{"formula": "ZrTiSi4", "sg": "Pmmn", "case": "(010) surface, 3.6 Å film", "xc": "DFT-LDA", "work function [eV]": 4.40}
{"formula": "NbW₃S₈", "sg": "Pm", "xc": "r2SCAN meta-GGA", "remark": "doubtful: it includes the strain energy of another functional's geometry", "energy of formation [eV/atom]": -0.81}
{"formula": "Sc3AlIn2N6", "sg": "P31m", "case": "neutral Sc vacancy, 36-atom cell, from the pure elements", "xc": "DFT (PBEsol)", "defect formation energy [eV]": 10.36}
{"formula": "YB₆", "sg": "Pm3̄m", "case": "C incorporated on the B sublattice, 4.17% C doping", "xc": "DFT-LDA", "density of states within about 0.4 eV of the Fermi level [states/eV per atom]": 0.129}
{"formula": "Al₈As₇P", "sg": "P3m1", "xc": "PBE+D3(BJ)", "hole mass (harmonic mean over directions) [m_e]": 0.304}
{"formula": "Ga₂AlAs₃", "sg": "Cc", "xc": "PBEsol+D3", "hole mass (harmonic mean over directions) [m_e]": 0.164}
{"formula": "InSbSeTe₂", "sg": "R3m", "case": "2D sheet, 2 ML", "xc": "DFT (PBEsol)", "remark": "doubtful", "electron affinity [eV]": 4.37}
{"formula": "BaHfO₂S", "sg": "P4mm", "case": "Fe incorporated on the Hf sublattice, substituted fraction x = 1/8", "xc": "DFT (PBE)", "net spin moment of the cell [μB]": 4, "largest spin moment on one atom [μB]": 3.065}